PBEsol ΔSCF on r2SCAN+rVV10 geometries run on Ru(0001), with a quarter layer of O in hcp hollows (2×2), surface Ru atom (bonded to 9 Ru, and to N of the adsorbate; 1.1 Å below the adsorbate-free surface's top heavy atom) beside reacted SiH2(NHtBu)2 (split into C8H20N2Si (on O and Ru) and 2 × H (on Ru)), coverage 0.57 per nm² (remark: its lab check passed, but had no case like this; other products may be lower) finished: core-level Ru 3d5/2 binding energy (from the Fermi level, calibrated to one measured line) = 279.92 eV, core-level Ru 3d5/2 binding-energy shift (relative to the substrate's own line) = -0.08 eV